[PBEsol] PbTe, (11-20) film, about 11 Å thick, with Hg for the outermost Pb: CBM depth below vacuum = 4.6 eV
[PBEsol] rubidium hexafluororuthenate(V), (11-20)-oriented film, thickness: approx. 8 Å: CBM depth below vacuum = 6.5 eV
[HSEsol] LaNiBi [F-43m], (110) surface, 7.0 Å film: CBM depth below vacuum = 3.4 eV
[r2SCAN] MnPbTeO6 [P312], (11-20) surface, 7.7 Å film (remark: not the ground state): CBM depth below vacuum = 5.2 eV
[LDA] Mg2PbF6 (magnesium lead fluoride) [P-31m], (10-11) surface plane, film 10.3 angstroms in thickness: CBM depth below vacuum = 2.9 eV
[LDA] SrIrGaO6 (strontium iridium gallium oxide) [P312], (11-20) surface plane, film 10.3 angstroms in thickness: CBM depth below vacuum = 5.9 eV
[PBEsol] LuHOSe [P2_1/m], (100) surface plane, film 5.1 angstroms in thickness: CBM depth below vacuum = 2.8 eV
[HSE06] FeAlO4 [I41md], (110) surface, 8.7 Å film (remark: not the ground state): CBM depth below vacuum = 7.4 eV
[r2SCAN] Sc5Ga2N7 (scandium gallium nitride) [C2/m], (100) surface plane, film 9.8 angstroms in thickness: CBM depth below vacuum = 3.7 eV
[HSEsol] HgZnS2, (11-20) film, about 8 Å thick (on the ordered crystal's own axes): CBM depth below vacuum = 4.2 eV
[SCAN+rVV10] Sn3As2S6 [P-3], (10-11) surface, 13.2 Å film: CBM depth below vacuum = 3.6 eV
[HISS] ordered Cd0.6Zn0.4S0.6Se0.4 [Imm2], (100) surface plane, film 4.0 angstroms in thickness: CBM depth below vacuum = 3.2 eV
[PBEsol] Hf2SnSe6 (hafnium tin selenide), neutral selenium vacancy defect in a sheet, 36-atom supercell: CBM depth below vacuum = 5.3 eV
[LDA] SbS2 [C2/m], isolated sheet, 1-layer-thick film: CBM depth below vacuum = 4.3 eV
[HISS] Y2V2O7 (yttrium vanadium oxide) [C2/m], (110) surface plane, film 5.3 angstroms in thickness: CBM depth below vacuum = 2.6 eV
[EV93] lithium monoarsenide [P2_1/c], (100) surface plane, film 10.2 angstroms in thickness: CBM depth below vacuum = 2.4 eV